Calculated properties

| Crystal | Case | Theory | Remark | Result |
|---|---|---|---|---|
| aqueous-phase [CuBr2]− | S = 0 state in a linear coordination environment | ωB97M-V/SMD//B3LYP-D4 with no outer waters | - | Cu partial atomic charge (IAO) 0.55 e; mean IAO partial charge on the Br ligands -0.78 e |
| [Cu(C6H15NO3)(H2O)]²⁺ complex in water | trigonal bipyramidal, doublet, ligand bound by 3 alcohol OH and 1 amine N, protonated at coordinated alcohol O ×3; ligand, in any protonation state: triethanolamine | ωB97M-V/SMD//B3LYP-D4 with no outer waters | a structure keeps a stray imaginary mode | Cu partial atomic charge (IAO) 1.39 e; intrinsic atomic orbital charge on the triethanolamine ligand 0.50 e; IAO fragment charge of coordinated H2O 0.12 e; q_IAO(most positive H) 0.448 e; net spin population (α − β) on Cu 0.72 |
| aqueous [Cu(C5H10NO2S)(H2O)3]⁺ ion | octahedral, doublet, ligand bound by 1 amine N, 1 carboxyl O and 1 thioether S; ligand, in any protonation state: L-methioninate | ωB97M-V/SMD//B3LYP-D4 with no outer waters | - | Cu partial atomic charge (IAO) 1.37 e; intrinsic atomic orbital charge on the L-methioninate ligand -0.59 e; IAO charge per coordinated H2O (avg.) 0.07 e; q_IAO(most positive H) 0.440 e; net spin population (α − β) on Cu 0.74 |